Computed values

Calculations on the gas-phase reaction ZnPh2 → ZnPh + Ph with PBE0-D3(BJ) yield a r(Zn-C), leaving ligand, reactant geometry of 1.916 Å, a total Wiberg-Mayer bond index to the leaving ligand of 0.52, a reciprocal of the compliance constant of the bond that breaks of 244 N/m, a net Bader charge on the leaving group in the reactant of -0.43 e and a De to unrelaxed fragments of 362 kJ/mol.
With LDA on r2SCAN+rVV10 geometries, we obtain for a 180° domain wall of (010) orientation in Hf0.500Zr0.500O2 in its polar orthorhombic Pca2_1 structure (phase flip of the tetragonal pattern, polar layers coincident across the wall, Pbca-like local stacking, a single random decoration of 168 lattice sites) (remark: not checked against measurements) a domain-wall energy of -32 mJ/m² and a mean barrier for the wall to move one step, held flat (with oxygen crossing the cation plane) of 247 mJ/m².
With PBE0-D3(BJ), we obtain for the gas-phase reaction Zr(NMe2)(OMe)3 → Zr(NMe2)(OMe)2 + OMe a r(Zr-O), leaving ligand, reactant geometry of 1.933 Å, a total Wiberg-Mayer bond index to the leaving ligand of 0.93, a reciprocal of the compliance constant of the bond that breaks of 353 N/m, a net Bader charge on the leaving group in the reactant of -0.67 e and a De to unrelaxed fragments of 492 kJ/mol.
Calculations on Pt11 Zr9 [#87] (crystal structure from r2SCAN) with r2SCAN + Boltzmann transport with a constant relaxation time (remark: this method missed its lab check on Hall coefficients for a constant mean free path; the mean Hall coefficient's sign depends on the scattering that is assumed) yield an ordinary RH at 295 K (H ∥ a, low-field limit, negative if electron-like) of -1.89 ×10⁻¹⁰ m³/C, an ordinary Hall coefficient R0 in the low-field limit (T = 295 K, H ∥ c, negative for electrons) of 3.45 ×10⁻¹⁰ m³/C and a direction-averaged initial slope dρ_H/dB of the ordinary Hall resistivity at 295 K (negative if electron-like) of -0.112 ×10⁻¹⁰ m³/C.
Calculations on Ir in place of one Al atom in the top plane of the Al/Ni-terminated NiAl(110) surface with rev-vdW-DF2 (remark: this method missed its lab check on pure metals) yield an energy to replace one aluminum atom with iridium using the elemental solids as reservoirs of 1.74 eV and a segregation energy relative to the equivalent site 4.2 Å below the surface (negative if this site is favored) of 0.37 eV.
Calculations on a single Rh adatom on bare W-terminated WC(0001) with transition-state theory on RPBE with r2SCAN+rVV10's prefactor (remark: the same calculation in r2SCAN+rVV10 missed its lab check on barriers) yield a single-path hopping rate in the most favourable direction at 25 °C of 74 s⁻¹, a single-path hopping rate in the most favourable direction at 100 °C of 11000 s⁻¹, a single-path hopping rate in the most favourable direction at 250 °C of 3.2e+06 s⁻¹ and a single-path hopping rate in the most favourable direction at 400 °C of 7.6e+07 s⁻¹.
With r2SCAN+rVV10//PBE0-D3(BJ), we obtain for the gas-phase reaction N2H4 → NHNH + H2 (remark: not checked against measurements) a 298 K enthalpy of reaction of 115.5 kJ/mol.
Calculations on a Ga atom (bonded to 4 N at 1.94 to 1.97 Å; 5.8 Å into the Al0.25Ga0.75N from the interface at the metal face (0001) of Al0.25Ga0.75N) in a stack of Si3N4 on polar Al0.25Ga0.75N surfaces with PBEsol ΔSCF on HSE06 geometries (remark: atoms' shifts narrowly missed their lab check; one small model of the interface) yield a Ga 2p core-level shift with respect to the mean binding energy in the Al0.25Ga0.75N interior of 0.00 eV, a ΔEB(Ga 2p, initial state) relative to the Al0.25Ga0.75N interior mean of 0.00 eV and a final-state screening component of the Ga 2p XPS shift from the mean line in the bulk-like region of the Al0.25Ga0.75N of 0.00 eV.